Calculated properties

We ran SevenNet-0 (machine-learned potential) on a Zn dopant on an Al site (Zn_{Al}) (next to 9 Al and 2 Ru) in RuCuAl12 in Amm2, #38 (1 out of 48) and found that its ΔE_sub is 0.15 eV.
We ran optB88-vdW on a sheet of WReSe4 in Cm, #8 (number of layers: 2) and found that its N(E) within ~0.2 eV of E_F is 0.450 states/eV per atom.
When the (11-20) surface of α-NiS in P63/mmc (3.4 Å film) is calculated with DFT-r2SCAN, the work function Φ is 5.06 eV.
When θ-Al2O3 in C2/m is calculated with DFT (LDA) (remark: doubtful: it includes the strain energy of another functional's geometry), the formation energy from the elements is -3.32 eV/atom. When Al2O3 (phase not stated) is measured, the formation enthalpy is -1675 kJ/mol.
When the (11-20) surface of NbTaC in P3m1 (4.7 Å film) is calculated with PET-OMat-S (machine-learned potential), the surface energy γ is 3.06 J/m2.
When a neutral Sb vacancy in Nb3Sb in Pm-3n (32-atom cell, Nb-rich) is calculated with DFT-PBEsol, the ΔE_f is 4.27 eV.
We ran PET-OMat-S (machine-learned potential) on a (10-10) slab of 6H-zinc sulphide (7.8 Å thick layer) and found that its surface energy γ is 0.73 J/m2.
We ran DFT-PBE on a neutral Mg vacancy (site 3 of 3) in MgZnO2 in P3m1 (36-atom cell) and found that its mean outward relaxation of the nearest neighbours around the defect is 0.262 Å and its displacement d_max of the most displaced host atom is 0.264 Å.
When HfTi2N3 in P-3m1, #164 is calculated with PET-MAD-S 1.6 (machine-learned potential), the shear modulus (VRH average) is 147.1 GPa, the Young's modulus E in the Hill approximation is 367.6 GPa, the C11 is 425.3 GPa, the C12 is 133.3 GPa, the C13 is 172.8 GPa and the C33 is 397.4 GPa.
When a (001) film of IrGe (around 9 angstroms thick, outermost germanium swapped out for lead) is calculated with DFT-PBEsol, the work function Φ is 4.29 eV.
We ran WC on PbSnS2 in Pmm2 and found that its calculated band gap E_g is 0.00 eV. Experiment gives PbSnS2 (Pnma) an optical gap of 1.05 eV.
When a sheet of 1T-hafnium diselenide (number of layers: 3) is calculated with PBE0@PBE, the calculated band gap E_g is 1.80 eV. In the lab, bulk HfSe2 (P-3m1) shows a band gap of 1.1 eV.
When a neutral Ti vacancy (14-fold site) in Ti in P6/mmm (36-atom cell, from the pure elements) is calculated with DFT-r2SCAN (remark: doubtful: it includes the strain energy of another functional's geometry), the ΔE_f is 3.44 eV.
We ran DFT-PBEsol on a (010) slab of Zr2TiNbN4 in C2/m, #12 (7.9 Å thick layer) (remark: doubtful: it includes the strain energy of another functional's geometry) and found that its surface energy γ is 2.94 J/m2.
We ran PBE+D3(BJ) on a Cl dopant on a S site (Cl_{S}) in BiSbSTe2 in R3m, #160 (1 out of 7) and found that its lattice parameter a is 4.251 Å, its unit-cell edge length c is 28.64 Å, its average distance from the impurity site to the 6 nearest atoms is 3.082 Å and its volume change per atom is 1.000 %.
We ran DFT-PBEsol on the (100) surface of CuCrF4 in Cmmm (6.8 Å film) and found that its magnetization M is 0.50 μB per atom.